DFT results

Formula, Symmetry, Theory, Result
CaPb, P4/mmm, r2SCAN, field gradient Vzz (Ca) -0.91 ×10²¹ V/m²; field gradient's asymmetry (Ca) 0.00; quadrupole coupling size (Ca) 0.895 MHz; highest NQR line (Ca) 0.192 MHz; field gradient Vzz (Pb) -52.8 ×10²¹ V/m²; field gradient's asymmetry (Pb) 0.00
PtTi2, #139, r2SCAN, states at Fermi level with spin-orbit coupling 0.52 per eV per atom; cohesive energy with spin-orbit coupling 5.56 eV/atom
USc2Na2Se6, #12, r²SCAN+rVV10, "electrons per atom (filled shells, Sc 3d) 1.6; electrons per atom (filled shells, U 6d) 2.4; electrons per atom (filled shells, U 5f) 2.9; band centre from the valence band top (filled shells, U 5f) -0.66 eV; electrons per atom (filled shells, Se 4p) 4.7; band centre from the valence band top (filled shells, Se 4p) -2.54 eV"
Ca3Co4Si4, I-43m, r2SCAN, reflectance (450 nm) 40 %; reflectance (550 nm) 44 %; reflectance (633 nm) 43 %; reflectance (650 nm) 43 %
InZnPd6, #123, r2SCAN, "electrons per atom (filled shells, In 5p) 2.0; band centre from the Fermi level (filled shells, In 5p) -3.63 eV"
Rb2TiB2O6, #166, r²SCAN shifted to the HSE06 gap, refractive index at long wavelengths 1.84; electronic permittivity 3.37; refractive index at 589 nm 1.88; birefringence at long wavelengths 0.133; birefringence at 589 nm 0.150; Abbe number 26
Pd3PtGe2, Ibam, r2SCAN, nearest neighbours (Pd–Ge) 2.40 Å; nearest neighbours (Pt–Ge) 2.52 Å
BaSrSiSe4, P21/m, r²SCAN+rVV10, elastic constant (C44) 19.6 GPa; elastic constant (C55) 25.3 GPa; elastic constant (C66) 7.1 GPa; elastic constant (C15) -16.4 GPa; elastic constant (C25) 1.4 GPa; elastic constant (C35) 7.5 GPa
ScMnTlS3, #63, r2SCAN, volume 22.9 Å³/atom
HfCe2Se5, #62, r2SCAN, "electrons per atom (filled shells, Ce 5d) 1.8; electrons per atom (filled shells, Ce 4f) 1.2; band centre from the valence band top (filled shells, Ce 4f) -0.32 eV; electrons per atom (filled shells, Hf 5d) 2.6; electrons per atom (filled shells, Se 4p) 4.6; band centre from the valence band top (filled shells, Se 4p) -2.97 eV"
PdRh2Fe3, #123, r2SCAN, wavelength (dip in reflectance) 540 nm; reflectance (dip in reflectance) 55 %
KMg3Pd(AsO4)3, C2/c, r²SCAN shifted to the HSE06 gap, onset of direct absorption at 1 per μm 3.92 eV; calculated onset above band gap 0.70 eV; onset of direct absorption at 10 per μm 5.50 eV; direct absorption at 589 nm 0.00 per μm; efficiency of an ideal solar cell 0.5 μm thick by direct absorption 0.6 %